## YInZnS$_3$ (Cmcm), neutral yttrium on the zinc site, supercell of 36 atoms
HLE17 results
total magnetic moment per cell: 1 μ_B
largest atomic spin magnetic moment: 0.175 μ_B

## AgAlS$_2$ (P3m1), substitutional chromium impurity at the silver site, 1 out of 9
PBEsol results
total magnetic moment per cell: 5 μ_B
largest atomic spin magnetic moment: 3.756 μ_B

## α-As$_2$Se$_3$, substitutional bismuth impurity at the selenium site (site 2 of 3), 1 out of 24
rVV10 results
total magnetic moment per cell: 1 μ_B
largest atomic spin magnetic moment: 0.268 μ_B

## LiZnCl$_3$ (C2/m), neutral interstitial chlorine, supercell of 30 atoms
r2SCAN+D3(BJ) results
total magnetic moment per cell: 1 μ_B
largest atomic spin magnetic moment: 0.473 μ_B